First-principles data

Calculations on monoclinic ordered In₀.₇₅Ga₀.₂₅Se [Pm, #6] with r²SCAN+D3(BJ) yield an electron effective mass m* of 0.11 m0.

With GGA-PBE, we obtain for a neutral vacant germanium site in tetragonal germania (48-atom cell) a total magnetization of the cell of 3.926 μB and a highest spin magnetic moment among all atomic sites of 0.414 μB.